Simulation summary

When O4Sn3Zn in P4mm is calculated with LDA, the me* is 0.49 m₀. When AgBiK2 in Cmcm (+0.75% uniaxial strain along [100]) is calculated with GLLB-SC, the me* is 0.21 m₀. We ran r²SCAN on bismuth fluoride (BiF3) in Pm-3m and found that its me* is 0.46 m₀. When GaAlP2 in Cm is calculated with r²SCAN (remark: doubtful), the me* is 0.31 m₀. When scandium niobate (ScNbO4) in Cmmm (+3.6% shear strain between [100] and [001]) is calculated with PBEsol, the me* is 0.82 m₀. When CdMgO8Zn6 in Cm (+1% biaxial strain in the (001) plane) is calculated with LDA, the me* is 0.16 m₀. We ran PBEsol+D3(BJ) on Na4O3Sn in Cc and found that its me* is 1.47 m₀. When ordered Sn0.25Si0.75O2 in C2 (+2% biaxial strain in the (001) plane, other dimensions held) is calculated with PBE, the me* is 0.83 m₀.